First-principles data

ArBr6Cs2Pd (Fm-3m)
functional: r2SCAN+rVV10
calculated density: 4.20 g/cm3
cohesive energy per atom: 2.51 eV atom⁻¹

wolframite-type ScTaO4 (P2/c)
functional: DFT (PBEsol)
magnetic moment per atom: 0.00 Bohr magnetons per atom

cubic columbium carbide
functional: isotropic Eliashberg theory in PBEsol
Tc (isotropic Migdal–Eliashberg): 11.3 K
experimental value: superconducting temperature = 10.1 K (NaCl type)

Zr5Ir3S (P63/mcm)
functional: DFT (r2SCAN)
E_form: -1.04 eV atom⁻¹

ScBeC (P-6m2)
functional: DFT (PBEsol)
magnetic moment per atom: 0.00 Bohr magnetons per atom

Br3Li2Na (P-3m1)
functional: PBEsol, Reuss's bound at 300 K
PBEsol Reuss bulk modulus KR at 300 K: 22 GPa

PdSb6 (R-3), spin polarisation off
functional: DFT (r2SCAN)
calculated density: 7.47 g/cm3
cohesive energy per atom: 2.82 eV atom⁻¹
density of states at the Fermi level: 0.47 per eV per atom

La3Th (P4/mmm)
functional: DFT (PBEsol)
electron-phonon resistivity at 300 K along the direction of highest conductivity: 84.07 uOhm cm
ratio of the largest to the smallest principal resistivity: 1.14
ρph(77 K) from Ziman's resistivity formula: 20.48 uOhm cm
phonon-limited temperature coefficient of resistivity α (300 K): 0.338 % per K
Drude scattering time τ at 300 K: 2.5 fs
ħω_p (PBEsol): 4.73 eV

I6Ra2Sr (Immm)
functional: DD-r2SCANH with spin-orbit coupling
excess of the smallest direct bandgap over the fundamental bandgap at the DD-r2SCANH level: 0.00 eV

V4C3H (R-3m)
functional: time-dependent LDA
main EELS peak energy (TDDFT): 25.7 eV

CsGaI4 (cesium tetraiodogallate) (P4/n)
functional: r2SCAN+rVV10
magnetic moment per atom: 0.00 Bohr magnetons per atom

ZB indium monoarsenide
functional: HSE06, on the structure from r2SCAN+rVV10
electronic contribution to the relative permittivity at the HSE06 level: 11.94
experimental value: electronic permittivity = 11.8 (300 K)

SbTa (P-6m2)
functional: DFT (PBEsol)
calculated density: 12.26 g/cm3
density of states at the Fermi level: 0.14 per eV per atom

AlBaBeI7 (P1)
functional: DFT (r2SCAN)
magnetic moment per atom: 0.00 Bohr magnetons per atom

BaTe3 (Cmcm)
functional: r2SCAN, from the optical spectrum
ωp,intra: 5.60 eV

Na4CaBi2 (R-3m)
functional: r2SCAN+rVV10
magnetic moment per atom: 0.00 Bohr magnetons per atom

In2Se2Te (P3m1)
functional: DFT (r2SCAN)
hole effective mass in the heaviest direction: 1.29 m_e
hole density-of-states effective mass: 6.71 m_e
splitting between the top two valence bands at the VBM: 0.47 eV
minimum splitting between the top two valence bands near the VBM: 0.00 eV
avg. intralayer hole eff. mass: 1.29 m_e

Li3Cu4CoO8 (C2/m)
functional: DFT (r2SCAN)
r.m.s. velocity on the Fermi surface: 2.58 10⁵ m/s

Pb2PoSe (R-3m)
functional: DFT (r2SCAN)
ion-clamped dielectric constant: 24.58

Ca3NaSbSn (Pmn2_1)
functional: DFT (r2SCAN)
magnetic moment per atom: 0.00 Bohr magnetons per atom

GaSe (P-3m1)
functional: r2SCAN+D4
energy above the convex hull of competing phases: 5 meV atom⁻¹

Al5GeNa (Cmcm)
functional: r2SCAN+rVV10
E_form: 0.01 eV atom⁻¹

NaRhSn2 (Cmcm)
functional: DFT (r2SCAN)
calculated density: 7.01 g/cm3
density of states at the Fermi level: 0.379 per eV per atom

K4MgO4Zn (I222)
functional: hybrid DFT (HSE06)
E_form: -1.52 eV atom⁻¹